When the Sc-Pt-Al compound Sc2PtAl8 (space group P4/mmm) is calculated with r2SCAN, the CIELAB lightness L* is 80, the a* is -1, the b* (CIELAB color) is -1 and the CIELAB chroma C* is 2.
We ran r2SCAN on the Zr-Bi compound ZrBi (space group Cmcm) and found that its CIELAB lightness L* is 76, its a* is 1, its b* (CIELAB color) is 4 and its CIELAB chroma C* is 4.
When La2ScAl3 (space group R-3m) is calculated with r2SCAN, the CIELAB lightness L* is 81, the a* is 2, the b* (CIELAB color) is -1 and the CIELAB chroma C* is 2.
When Ta5W5Mo2 (space group C2/m) is calculated with r2SCAN, the CIELAB lightness L* is 78, the a* is 2, the b* (CIELAB color) is 2 and the CIELAB chroma C* is 3.
When the Pd-Cu-Ga compound Pd6Cu2Ga (space group Fmmm) is calculated with r2SCAN, the CIELAB lightness L* is 82, the a* is 1, the b* (CIELAB color) is 5 and the CIELAB chroma C* is 6.
When BaSrCuSi3 (space group Fmmm) is calculated with r2SCAN, the CIELAB lightness L* is 69, the a* is -4, the b* (CIELAB color) is -2 and the CIELAB chroma C* is 4.
When the barium platinum tin germanide Ba2Pt4Sn3Ge (space group P-4m2) is calculated with r2SCAN, the CIELAB lightness L* is 82, the a* is 1, the b* (CIELAB color) is 16 and the CIELAB chroma C* is 16.
When the Zr-Rh-Ga compound Zr2RhGa2 (space group C2/m) is calculated with r2SCAN, the CIELAB lightness L* is 75, the a* is 1, the b* (CIELAB color) is 2 and the CIELAB chroma C* is 2.
When the gold indium antimonide Au2InSb (space group Amm2) is calculated with r2SCAN, the CIELAB lightness L* is 90, the a* is 1, the b* (CIELAB color) is 3 and the CIELAB chroma C* is 3.
When the hafnium telluride Hf3Te4 (space group C2/m) is calculated with r²SCAN+rVV10, the CIELAB lightness L* is 62, the a* is -1, the b* (CIELAB color) is -5 and the CIELAB chroma C* is 5.
We ran r2SCAN on the Y-Zn-Ga compound YZn5Ga2 (space group Immm) and found that its CIELAB lightness L* is 81, its a* is 1, its b* (CIELAB color) is -2 and its CIELAB chroma C* is 2.
We ran r2SCAN on SrCa3GeSi3 (space group Pmm2) and found that its CIELAB lightness L* is 69, its a* is -3, its b* (CIELAB color) is -3 and its CIELAB chroma C* is 4.
When the Ca-La-Co compound CaLa3Co (space group Pm-3m) is calculated with r2SCAN, the CIELAB lightness L* is 80, the a* is -5, the b* (CIELAB color) is 1 and the CIELAB chroma C* is 5.
We ran r2SCAN on ordered Ba0.2Ca0.8Mg (space group P4/mmm) and found that its CIELAB lightness L* is 82, its a* is -1, its b* (CIELAB color) is 1 and its CIELAB chroma C* is 2.
We ran r2SCAN on the Pt-Cu compound Pt4Cu3 (space group R3) and found that its CIELAB lightness L* is 86, its a* is 1, its b* (CIELAB color) is 4 and its CIELAB chroma C* is 4.
We ran r2SCAN on Ta3SiC (space group Cmcm) and found that its CIELAB lightness L* is 77, its a* is 4, its b* (CIELAB color) is 1 and its CIELAB chroma C* is 4.